Task: estimate the SevenNet-l3i5 (machine-learned potential) result for SrMnRhGe₂ (No. 119) (remark: without LO-TO splitting).
Answer: top optical phonon 243 cm⁻¹

Task: estimate the MACE-MPA-0+D3(BJ) (machine-learned potential) result for BaIrAlO6 (P312) (remark: without LO-TO splitting).
Answer: top optical phonon 679 cm⁻¹

Q: What does GGA-PBEsol give for Ti₅Fe₄Rh (No. 123) (remark: without LO-TO splitting)?
A: The top optical phonon is 371 cm⁻¹.

Task: estimate the GGA-PBEsol result for NbW₄Mo (No. 38) (remark: without LO-TO splitting).
Answer: top optical phonon 262 cm⁻¹

Q: What does GGA-PBEsol give for Hf₂PdP₂ (No. 194) (remark: without LO-TO splitting)?
A: The top optical phonon is 429 cm⁻¹.

Q: What does GGA-PBEsol give for Sc3Co2Si4 (C2/m) (remark: without LO-TO splitting)?
A: The top optical phonon is 448 cm⁻¹.

Q: What does GGA-PBEsol give for Nb8W (I4/mmm) (remark: without LO-TO splitting)?
A: The top optical phonon is 205 cm⁻¹.

Q: What does GGA-PBEsol give for YMn₂Ga₄ (No. 139) (remark: without LO-TO splitting)?
A: The top optical phonon is 268 cm⁻¹.

Q: What does SevenNet-l3i5 (machine-learned potential) give for BaAgF5 (P-1) (remark: without LO-TO splitting)?
A: The top optical phonon is 525 cm⁻¹.

Task: estimate the GGA-PBEsol result for Zr₂Pd₂Au (No. 63) (remark: without LO-TO splitting).
Answer: top optical phonon 214 cm⁻¹

Task: estimate the GGA-PBEsol result for Fe5Co4 (I4/mmm) (remark: without LO-TO splitting).
Answer: top optical phonon 308 cm⁻¹

Task: estimate the GGA-PBEsol result for Ca2GaGeAs (P21/m) (remark: without LO-TO splitting).
Answer: top optical phonon 284 cm⁻¹

Task: estimate the GGA-PBEsol result for Sr2CaMg3 (P4/mmm) (remark: without LO-TO splitting).
Answer: top optical phonon 190 cm⁻¹

Task: estimate the GGA-PBEsol result for SrOsO₃ (No. 12) (remark: without LO-TO splitting).
Answer: top optical phonon 770 cm⁻¹

Task: estimate the EAM (force field) result for Zr₂Ni₂Ag (No. 127) (remark: without LO-TO splitting).
Answer: top optical phonon 290 cm⁻¹

Q: What does PET-OMat-S (machine-learned potential) give for Pd₂Ni₃GeSi₃ (No. 38) (remark: without LO-TO splitting)?
A: The top optical phonon is 365 cm⁻¹.

Task: estimate the r²SCAN result for Ra2SrPo3 (P-3m1) (remark: without LO-TO splitting).
Answer: top optical phonon 121 cm⁻¹

Task: estimate the PET-OMAD-S (machine-learned potential) result for V₅Mo₇ (No. 12) (remark: without LO-TO splitting).
Answer: top optical phonon 296 cm⁻¹

Q: What does LDA give for Mg2ScSn3 (Cmmm) (remark: without LO-TO splitting)?
A: The top optical phonon is 217 cm⁻¹.

Task: estimate the r²SCAN result for NaHgPS₄ (No. 82) (remark: without LO-TO splitting).
Answer: top optical phonon 537 cm⁻¹

Task: estimate the SevenNet-0 (machine-learned potential) result for BaNi₃P₂ (No. 12) (remark: without LO-TO splitting).
Answer: top optical phonon 378 cm⁻¹

Q: What does GGA-PBEsol give for Ag2CuAl2 (R-3m) (remark: without LO-TO splitting)?
A: The top optical phonon is 293 cm⁻¹.

Q: What does GGA-PBEsol give for Sr₆Sb₃O₂ (No. 139) (remark: without LO-TO splitting)?
A: The top optical phonon is 330 cm⁻¹.

Task: estimate the rVV10 result for ordered Hf₀.₅Zr₀.₅STe (No. 10) (remark: without LO-TO splitting).
Answer: top optical phonon 288 cm⁻¹